r2SCAN run on rhombohedral Al5 As2 Bi2 N1 in #160 finished: energy of formation = -0.15 eV/atom
PET-OMat-S (machine-learned potential) run on tetragonal C1 Fe2 Sc1 Ti1 in #123 finished: energy of formation = -0.13 eV/atom
r2SCAN run on trigonal Co4 Nb1 Ta1 in #164 finished: energy of formation = -0.10 eV/atom
r2SCAN run on Cr3SnO8 in P2 finished: energy of formation = -2.00 eV/atom
PBEsol run on rhombohedral Al5 As2 N2 P1 in #160, R3m ordering, 30% unlike pairs finished: energy of formation = -0.51 eV/atom
MACE-MPA-0 (machine-learned potential) run on C4H4I2CdN2 in C2/c (remark: doubtful: it includes the strain energy of another functional's geometry) finished: energy of formation = -0.15 eV/atom
N12 run on tetragonal Al4 Co1 Cu3 in #123 (remark: doubtful: it includes the strain energy of another functional's geometry) finished: energy of formation = -0.30 eV/atom
PBEsol run on Fe2PtB2 in P4/mbm finished: energy of formation = -0.23 eV/atom